Simulation summary

- GeO2 (germania) (I41/amd), (001) surface plane, 9.1 Å film: RPBE (remark: doubtful: it includes the strain energy of another functional's geometry) E_surf 1.40 J m⁻²
- Zn2SSe(11-20) surface (P3m1), 4.0 Å film: PBEsol+D3(BJ) (remark: doubtful: it includes the strain energy of another functional's geometry) E_surf 0.64 J m⁻²